{"compound": "Ge5 S1 Se1 Te3", "space_group": "#8", "system": "(0 1 0) facet, 6.2-Å-thick slab", "method": "GGA-PBE", "surface energy per unit area [J/m2]": 0.30}
{"compound": "Ge6 V2 W1", "space_group": "#21", "system": "(0 0 1) facet, 13.3-Å-thick slab", "method": "PET-OMAD-S (machine-learned potential)", "surface energy per unit area [J/m2]": 1.39}
{"compound": "Se2 Sn1", "space_group": "#122", "system": "(1 1 0) facet, 17.8-Å-thick slab", "method": "r²SCAN", "surface energy per unit area [J/m2]": 0.51}
{"compound": "B20 NiSi", "system": "(0 0 1) facet, 13.4-Å-thick slab", "method": "MACE-MPA-0 (machine-learned potential)", "surface energy per unit area [J/m2]": 1.24}
{"compound": "Co1 Mn1", "space_group": "#187", "system": "(11-20) facet, 4.9-Å-thick slab", "method": "GGA-PBEsol", "remark": "doubtful", "surface energy per unit area [J/m2]": 3.73}
{"compound": "Fe2 Ni1 Pt1", "space_group": "#47", "system": "(1 1 0) facet, 8.5-Å-thick slab", "method": "EAM (force field)", "surface energy per unit area [J/m2]": 2.13}
{"compound": "N3 Ti2 Zr1", "space_group": "#164", "system": "(10-10) facet, 5.3-Å-thick slab", "method": "WC", "remark": "doubtful: it includes the strain energy of another functional's geometry", "surface energy per unit area [J/m2]": 2.90}
{"compound": "Ge2 Hf1 Pt1", "space_group": "#31", "system": "(1 0 0) facet, 5.8-Å-thick slab", "method": "MACE-MPA-0 (machine-learned potential)", "surface energy per unit area [J/m2]": 1.28}
{"compound": "AlSb", "space_group": "I-4m2", "system": "(100) surface, 13.7 Å film", "method": "GGA-PBE", "surface energy per unit area [J/m2]": 0.44}
{"compound": "ordered In0.4Al0.6As", "space_group": "#44", "system": "(1 0 0) facet, 6.2-Å-thick slab", "method": "PET-OMAD-S+D3(BJ) (machine-learned potential)", "surface energy per unit area [J/m2]": 0.95}
{"compound": "Al1 As1 In1 Sb1", "space_group": "#160", "system": "(11-20) facet, 8.7-Å-thick slab", "method": "PW91", "remark": "doubtful: it includes the strain energy of another functional's geometry", "surface energy per unit area [J/m2]": 0.38}
{"compound": "Pd", "system": "(0 0 1) facet, 5.9-Å-thick slab", "experiment": "Pd (fcc, Fm-3m): mean surface energy 2.1 J/m²", "method": "revPBE", "remark": "doubtful: it includes the strain energy of another functional's geometry", "surface energy per unit area [J/m2]": 1.36}
{"compound": "Cs2 Li1 S4 V1", "space_group": "#70", "system": "(1 0 0) facet, 4.4-Å-thick slab", "method": "revPBE", "remark": "doubtful: it includes the strain energy of another functional's geometry", "surface energy per unit area [J/m2]": 0.71}
{"compound": "Al2 N1 P1", "space_group": "#115", "system": "(1 0 0) facet, 5.3-Å-thick slab", "method": "GGA-PBE", "surface energy per unit area [J/m2]": 1.15}
{"compound": "In1 N3 Sc1 Y1", "space_group": "#107", "system": "(1 1 0) facet, 7.1-Å-thick slab", "method": "GGA-PBE", "surface energy per unit area [J/m2]": 0.84}
{"compound": "Fe1 Pt1", "space_group": "#166", "system": "(11-20) facet, 4.0-Å-thick slab", "method": "MEAM (force field)", "surface energy per unit area [J/m2]": 2.56}
{"compound": "HfZrN2", "space_group": "R-3m", "system": "(10-10) surface, 5.5 Å film", "method": "CHGNet 0.3.0 (machine-learned potential)", "surface energy per unit area [J/m2]": 1.30}
{"compound": "Al5 Ga1 N6", "space_group": "#157", "system": "(10-10) facet, 14.1-Å-thick slab", "method": "r²SCAN+D4", "remark": "doubtful: it includes the strain energy of another functional's geometry", "surface energy per unit area [J/m2]": 2.73}
{"compound": "FePdNi", "space_group": "Imm2", "system": "(010) surface, 7.0 Å film", "method": "BLYP", "remark": "doubtful: it includes the strain energy of another functional's geometry", "surface energy per unit area [J/m2]": 1.62}
{"compound": "C1 Cr2 N1 Nb2", "space_group": "#11", "system": "(0 1 0) facet, 9.1-Å-thick slab", "method": "r²SCAN+rVV10", "remark": "doubtful: it includes the strain energy of another functional's geometry", "surface energy per unit area [J/m2]": 3.61}
{"compound": "Al2 Co1 Pt1", "space_group": "#26", "system": "(0 1 0) facet, 20.6-Å-thick slab", "method": "GGA-PBEsol", "surface energy per unit area [J/m2]": 2.17}
{"compound": "nickeline (NiAs)", "space_group": "P63/mmc", "system": "(11-20) surface, 5.5 Å film", "method": "MACE-MPA-0 (machine-learned potential)", "surface energy per unit area [J/m2]": 0.98}
{"compound": "α-quartz GeO2", "system": "(0001) facet, 7.6-Å-thick slab", "method": "SCAN", "remark": "doubtful: it includes the strain energy of another functional's geometry", "surface energy per unit area [J/m2]": 1.02}
{"compound": "Ni1 Ru1", "space_group": "#166", "system": "(10-10) facet, 3.8-Å-thick slab", "method": "r²SCAN", "remark": "doubtful: it includes the strain energy of another functional's geometry", "surface energy per unit area [J/m2]": 2.81}